Computed values

Calculations on a neutral Ir monovacancy (next to 12 Ir) in Ir3Ni in P-6m2, #187 (36-site supercell) with HSE06 yield an electronic density of states near the Fermi level (within about 0.4 eV) of 0.870 states/eV per atom. Calculations on Sb substituting for Bi in Ti4MoBi in C2/m, #12 (sublattice concentration 1/6) with HSE06 (remark: doubtful: it includes the strain energy of another functional's geometry) yield a ΔE_sub of -0.99 eV.